Calculated properties

compound, symmetry, case, functional, result
NbWTi2O8, "Pm, monoclinic", -1% biaxial strain in the (001) plane, DFT-r2SCAN, longest distance from W to its first shell of neighbours 2.042 Å; strain normal to the (001) plane 1.210 %
WMo3S8, "Pmm2, orthorhombic", -2.4% biaxial strain in the (010) plane, PBE+D3(BJ), longest distance from W to its first shell of neighbours 2.390 Å; strain normal to the (010) plane 0.836 %